According to GGA-PBEsol, PbSnSe2 (P4/mmm) has a softest optical mode frequency at q = 0 (negative if unstable) of -28.87 1/cm.
According to PET-MAD-S 1.6 (machine-learned potential), InAl3SbAs3 (Pm) has a softest optical mode frequency at q = 0 (negative if unstable) of 50.67 1/cm.
According to PET-MAD-S 1.6 (machine-learned potential), InGa4P2Sb3 (R3m) (on the lattice of InGa4P2As3) has a softest optical mode frequency at q = 0 (negative if unstable) of 26.02 1/cm.
According to GGA-PBEsol, trigonal Cu2InLaO4 (P-3m1, No. 164) (+3% (0001) biaxial strain, out-of-plane dimension fixed) has a softest optical mode frequency at q = 0 (negative if unstable) of 35.58 1/cm.
According to PET-MAD-S 1.6 (machine-learned potential), orthorhombic BaHN (Pnma, No. 62) has a softest optical mode frequency at q = 0 (negative if unstable) of 41.18 1/cm.
According to PET-OMat-S+D3(BJ) (machine-learned potential), tetragonal Al3As2P (I-4m2, No. 119) (+1.6% (110) biaxial strain, out-of-plane dimension fixed) has a softest optical mode frequency at q = 0 (negative if unstable) of 90.05 1/cm.
At the HSE level, tetragonal AuInNi2 (P4/mmm, No. 123) shows a softest optical mode frequency at q = 0 (negative if unstable) of 99.72 1/cm.
At the r²SCAN level, rhombohedral Ba2PtSe (R-3m, No. 166) shows a softest optical mode frequency at q = 0 (negative if unstable) of 60.96 1/cm, a mean κ_lat (T = 300 K) of 2.664 W/m·K, a κ_L perpendicular to c at room temperature of 2.726 W/m·K, a c-axis component of the lattice thermal conductivity tensor at room temperature of 2.540 W/m·K and an isotopically pure lattice thermal conductivity κ_pure at room temperature, averaged over x, y and z of 2.682 W/m·K.